hybrid DFT (HSE06) run on LiAgC2 [P-6m2] finished: volume = 16.9 Å³/atom
DFT (PBEsol) run on orthorhombic ZrSc [Pmma, No. 51], m/n superlattice, m = 3, n = 3 finished: volume = 23.0 Å³/atom
optB88-vdW run on tetragonal Pb4SnTe5 [I4/mmm, No. 139] finished: volume = 36.1 Å³/atom
DFT (r2SCAN) run on monoclinic GeSi5 [C2/m, No. 12] finished: volume = 20.5 Å³/atom
PET-MAD-S 1.6 (machine-learned potential) run on NbRu7 [Fmm2] finished: volume = 14.0 Å³/atom
r2SCAN+D3(BJ) run on 4H-SnS2 [P63mc, No. 186] finished: volume = 23.0 Å³/atom
optPBE-vdW run on trigonal Al2Tl2SSe3 [P3m1, No. 156] finished: volume = 23.9 Å³/atom
hybrid DFT (HSE06) run on monoclinic Rh2Cu3 [C2/m, No. 12] finished: volume = 12.8 Å³/atom
r2SCAN+rVV10 run on rhombohedral NiAgAl2 [R3m, No. 160] finished: volume = 14.5 Å³/atom
BEEF-vdW run on trigonal Ga2Al4N5P [P3m1, No. 156] finished: volume = 12.4 Å³/atom
PET-OMat-S (machine-learned potential) run on SrAl2Te4 [Cccm] finished: volume = 34.5 Å³/atom
MACE-MPA-0 (machine-learned potential) run on orthorhombic In4AuAs5 [Imm2, No. 44] finished: volume = 28.9 Å³/atom
DFT (r2SCAN) run on trigonal Mn5Hg3S8 [P3m1, No. 156] (remark: not the ground state) finished: volume = 23.7 Å³/atom
MACE-MPA-0 (machine-learned potential) run on rhombohedral Sn5ZnS3Se3 [R3, No. 146] finished: volume = 31.2 Å³/atom
hybrid DFT (HSE06) run on LaInF6 [Fm-3m], +1% biaxial strain in the (001) plane finished: volume = 21.8 Å³/atom
hybrid DFT (HSE06) run on cubic ordered Hf0.5Zr0.5Zn [Fm-3m, No. 225] finished: volume = 18.2 Å³/atom